Computed values

## a-Al2O3-coated a-InGaZn4O7, Zn atom (bonded to 2 O at 1.96 to 2.09 Å and 1 Ga at 2.38 Å; 1.7 Å from the defect's centre; 0.1 Å into the amorphous Al2O3 from the interface) at an O vacancy (charge 0; 1.0 Å into the amorphous InGaZn4O7 from the interface) in a stack
r2SCAN ΔSCF on HSE06 geometries results
remark: atoms' shifts narrowly missed their lab check; one small model of the interface; includes a wider rearrangement of the stack; atoms move off their sites; includes this model's interface dipole
core-level Zn 2p binding-energy shift (relative to the mean line inside the amorphous InGaZn4O7 without the defect): 0.50 eV

## fluorinated α-Al2O3(0001), with 10.2 F per nm², ligand transfer F* + In(CH3)3 → CH3* + InF(CH3)2, which hands CH3 to a top Al atom (originally bonded to 2 O and 2 F), 1.37 nm² cell
RPBE//r2SCAN+rVV10 results
remark: not checked against measurements; the starting site has a lower form
adsorption energy before reaction (negative if bound): -0.28 eV
reaction energy (from the separated reactants to the separated products): 0.33 eV
reaction energy (from the separated reactants to the adsorbed products, before desorption): -0.43 eV
desorption energy of the gaseous product: 0.76 eV

## InP (indium(III) phosphide) [F-43m, cubic], Ga_In substitutional defect at a 30° Shockley partial with P core, Burgers vector 1/6⟨112⟩, line along ⟨110⟩, glide plane (111), core structure: glide set, with its core atoms paired along the line, one defect per 16.7 Å of line
HSE06 on r2SCAN geometries results
remark: the same calculation in r2SCAN missed its lab check in Si
binding energy to the dislocation (positive if they attract, Fermi level 0.55 eV above the valence band): 0.14 eV
binding energy to the dislocation (positive if they attract, Fermi level 1.29 eV above the valence band): 0.14 eV

## F-doped Σ5 (001) twist grain boundary of fcc Ir, substituted for Ir, areal solute concentration 1.35 atoms/nm²
PBEsol + Landauer transport results
remark: the same calculation in r2SCAN missed its lab check on pure metals' clean boundaries; may not be converged
specific resistance added to the clean boundary's: 0.046 fΩ m²
specific resistance: 0.647 fΩ m²
mean electron reflection probability: 56.9 %
Landauer conductance per area: 0.8798 ×10¹⁵ S/m²

## PtAl2 (platinum dialuminide) [Fm-3m, cubic], freestanding nanowire (growth direction [100], diameter 0.47 nm), 6 atoms per unit cell, composition Al4Pt2, T = 300 K, transport along the wire axis
PBEsol + non-self-consistent spin-orbit coupling on rescaled r2SCAN geometries results
remark: not checked against measurements; gapped, so only thermal carriers conduct and the value is very unsure
ballistic conductance: 1.20 G₀
ballistic conductance per cross-sectional area: 0.536 ×10¹⁵ S/m²
ratio to the bulk's ballistic conductance per area: 0.616
ratio to the bulk's conductivity (at the same constant relaxation time): 0.304

## Sb_4 on clean MgO(100), lowest-lying isomer found, unreacted with the support
PBEsol results
remark: the same calculation in r2SCAN+rVV10 missed its lab check
binding energy per atom against isolated adatoms (positive if bound): 1.96 eV
energy to detach one atom as an isolated adatom: 3.04 eV
binding energy per atom against free atoms (positive if bound): 2.72 eV
energy to split into adsorbed clusters of 2 and 2 atoms: 2.82 eV

## Ta2C [P-3m1], Pd migration by the vacancy mechanism, on Ta's site, paired with a vacancy of Ta, rich limits set by the pure elements or spontaneous vacancies, ignoring other compounds
PBEsol on r2SCAN geometries results
remark: the same calculation in r2SCAN missed its lab check; diffusion in real samples may be far faster
activation energy of diffusion with equilibrium vacancies (Ta-rich): 7.87 eV
activation energy of diffusion with equilibrium vacancies (C-rich): 6.87 eV

## amorphous oxide of Ga and Zn in the atomic ratio 5:1, O atom (bonded to 3 Ga and 1 Zn; to 2 Ga and 1 Zn without the defect; 2.42 Å from the defect) at an O vacancy holding one H (charge -1; as H on metal; the missing O was bonded to 2 Ga and 1 Zn; nearest metals Ga at 1.6 Å, Ga at 1.6 Å, Zn at 2.3 Å, Ga at 2.9 Å and Ga at 3.1 Å)
r²SCAN results
remark: not checked against measurements; a learned potential made the glass; metals trap two of the electrons; without the cell's charged background, about 0.2 eV higher per unit of positive charge; with the core hole its sign may differ
initial-state O 1s binding-energy shift (relative to its element's mean in the defect-free film): -0.56 eV
initial-state O 1s binding-energy shift (relative to the same atom without the defect): -0.34 eV

## amorphous oxide of In and Zn in the atomic ratio 2:1, O atom (bonded to 3 In at 2.09 to 2.12 Å), quenched structure 6, no defects
r²SCAN results
remark: such values missed their lab check; a learned potential made the glass
quadrupole coupling C_Q of ¹⁷O: 4.90 MHz
field-gradient asymmetry η: 0.57

## H-terminated Si(100)-(2×1) (one H per dimer atom), band of the umbrella of CH3 bonded to O (3 modes per cell) at the reacting site after the step Si-H* + Hf(OMe)4 → Si-Hf(OMe)3* + MeOH, 1.2 nm² supercell
rev-vdW-DF2 results
remark: not checked against measurements; the product may have lower forms
infrared intensity (per cell, field normal to the surface): 2.1 km/mol

## monoclinic hafnium dioxide, Sc–Ta defect pair (Sc_Hf–Ta_Hf), charge -1, spin 1/2, about C1 symmetry, nucleus: Hf with 7 O at 2.05 to 2.25 Å, 3.44 Å from the atom with the most spin
PBEsol on HSE06 geometries results
net spin on the atom (in its Voronoi cell): 0.019 electrons

## H* on Al/Sc-terminated Al3Sc(111) with 4.3 N(CH3)2* per nm², 1.16 nm² surface supercell
r2SCAN+rVV10//rev-vdW-DF2 results
remark: the same calculation in rev-vdW-DF2 missed its lab check on clean surfaces
formation energy (against H2(g)): -0.37 eV
change in adsorption energy from the clean surface (positive if weaker): 0.14 eV

## RhCl(CO)2(ads) on B-precovered Rh(211) with an B areal density of 10.3 × 10^14 cm⁻², 1.07 nm² surface supercell
r2SCAN+rVV10//rev-vdW-DF2 results
remark: the same calculation in rev-vdW-DF2 missed its lab check on clean surfaces; it may split as it lands; the slab's lower magnetic state isn't used
adsorption energy (negative if bound): -4.48 eV

## carbon in place of silicon close to where SiO2 meets the polar surfaces of the 4H polytype of SiC, interface 2, 4H-SiC (000-1) (C face)/amorphous SiO2, d = 2.3 Å into the SiO2, site bonded to 4 O atoms
HISS results
remark: one site in one model; shallow levels aren't counted; includes a wider rearrangement of the stack; involves a charge that breaks a bond of the interface's own
stable charge with the Fermi level at the VBM of 4H-SiC: 1 e
stable charge with the Fermi level at the CBM of 4H-SiC: -2 e

## individual Si atom on an unsupported graphene layer without defects
rev-vdW-DF2 on r2SCAN+rVV10 geometries results
remark: barely checked against measurements
binding energy (at its deepest site, against the free atom, positive if bound): 0.68 eV

## AlN (aluminum nitride), Hf–Hf defect pair (Hf_Al–Hf_Al), lowest-energy structure taken separately for each charge
DD-r2SCAN results
remark: the spin is unsure; not checked against measurements
transition level above valence band (+1/0): 4.95 eV
pressure coefficient of the transition level's height above the valence band (+1/0): 3 meV/GPa
pressure coefficient of the transition level's depth below the conduction band (+1/0): 41 meV/GPa

## ordered Mg0.125Zn0.875Se [F-43m, cubic], substitutional Hf impurity at the Zn site (Hf_Zn), chemically ordered alloy, 4b site, 4 Se neighbors, mean bond length 2.47 Å
r2SCAN with HSE06 band edges + a polaron self-interaction correction results
remark: a lower state may be missing; such peaks were too low in GaN
emission peak if radiative (hole capture at charge +1): 1.42 eV

## a shorted capacitor of polar (Pca21) Hf0.5Zr0.5O2 (001) between W(110) electrodes, 8 cation planes thick, ordered alloy, bcc W strained to fit the film, abrupt single-domain model, polarization counted from cubic fluorite, with Mg in place of all the outermost cations and 1 O removed for each outermost cation at its top interface, polarized toward the top interface
r2SCAN+rVV10 results
remark: not checked against measurements; the film became distorted at an interface
out-of-plane polarization in the film's middle as a share of the bulk's: 112 %

## Sb on Ta's site in amorphous Ta50Si20N30, mean over sites
r²SCAN results
remark: not checked against measurements; a learned potential made the glass; some hops differ from the host atom's; sites were chosen for an easy hop of the host's atom
binding energy to a neighbouring Ta vacancy (positive if they attract): 0.88 eV
activation energy of the vacancy hop relative to Ta's own (barrier difference less binding): -2.31 eV

## Si3H8 adsorbate on the Si termination of TaSi2(10-12) with an existing CH3 adlayer (7.9 CH3 nm⁻²), 1.53 nm² surface supercell
r2SCAN+rVV10//rev-vdW-DF2 results
remark: the same calculation in rev-vdW-DF2 missed its lab check on clean surfaces; the surface itself rearranges; the layer rearranges into a lower form than its reference; an adsorbed state may be short-lived; it may split as it lands; the layer has a lower arrangement that the search missed
adsorption energy (negative if bound): -0.39 eV

## InAl3P4 [P-43m], interstitial F, an ordered alloy
HSE06 results
distance from the F atom to its nearest neighbour, P (charge +1): 1.74 Å
distance from the F atom to its nearest neighbour, Al (charge -1): 2.08 Å

## amorphous oxide of Ga and Zn in the atomic ratio 1:5, Ga atom (bonded to 4 O; 2.02 Å from the defect) at an O vacancy (charge +2; the missing O was bonded to 1 Ga and 3 Zn; nearest metals Ga at 2.0 Å, Zn at 2.1 Å, Zn at 2.6 Å, Zn at 2.7 Å and Ga at 3.2 Å)
r²SCAN results
remark: such values missed their lab check; a learned potential made the glass
quadrupole coupling C_Q of ⁷¹Ga: 28.3 MHz
field-gradient asymmetry η: 0.17

## Ge(111), H-capped at every top Ge atom, with F in place of 0.8 H per nm², surface unit cell of 1.25 nm²
HSE06//r2SCAN+rVV10 results
remark: r2SCAN+rVV10 missed its lab check on level shifts
shift of the vacuum level from the unmodified surface (against the potential deep in the slab): 0.32 eV

## Ta substitutional at the Se site of freestanding single-layer 2H-WSe2
r2SCAN+rVV10 results
remark: such values missed their lab check
transition level above valence band (+1/0): 0.92 eV
transition level below conduction band (+1/0): 0.78 eV
transition level relative to the vacuum level (+1/0): -4.42 eV
transition level above valence band (0/-1): 1.70 eV
transition level below conduction band (0/-1): 0.00 eV
transition level relative to the vacuum level (0/-1): -3.64 eV